Calculated properties

1. Sn6SiO8 in P63mc, uniaxial strain ε = -1% along [0001]: PBE computed smallest direct gap 1.888 eV
2. Cd4HgTe5 in Imm2, +1% uniaxial strain along [100]: SevenNet-l3i5 (machine-learned potential) volume 36.6 Å³/atom
3. CdBiS2Cl in Pnma, -3% biaxial strain in the (100) plane, other dimensions held: HSE06@PBE computed band gap 3.07 eV
4. ordered Ga0.2Al0.8P in Cm: rSCAN computed smallest direct gap 2.397 eV